Computed values

ScAlTa₂O₈ in P2, no. 3, in the LuAlTa₂O₈ lattice by HSE → calculated min. direct gap 5.277 eV, median optical excitation energy 9.695 eV
KNbS₃ in Amm2, no. 38, -3.6% [001] uniaxial strain, lateral dimensions fixed by r²SCAN (remark: doubtful: it relaxed to a cell whose proportions differ from the given one's by over 8%) → calculated min. direct gap 1.337 eV
Fe5BGe2 in I4/mcm by GGA-PBEsol → magnetic moment 1.16 μB per atom
BaSrMg₅Cd₅ in Pmmm, no. 47 by GGA-PBEsol → ΔHf -0.22 eV per atom
Hf₄SnS₅Se₅ in P3m1, no. 156 by r2SCANh → calculated bandgap energy 1.10 eV
PdGe2 in Cmce, +3% uniaxial strain along [001] by r²SCAN → maximum first-shell bond length around germanium 2.685 Å, avg. transverse strain εT -0.967 %
PbVS3 in Cmc21, spins alternating (100) planes by LDA (remark: doubtful: it includes the strain energy of another functional's geometry) → ΔE with respect to the FM-initialized state -4.90 meV per V atom
Ga₂AlPAs₂ in Imm2, no. 44 by GGA-PBEsol → atomic volume 21.9 Å3/atom